Cu₇Ir [P4/mmm, no. 123] by PBEsol => ΔHf 0.1 eV/atom